Compound & Space group & Theory & Volume per atom [Å³/atom] \\
\hline
AlAs2In4P3 & #44 & DFT-PBEsol & 25.3 \\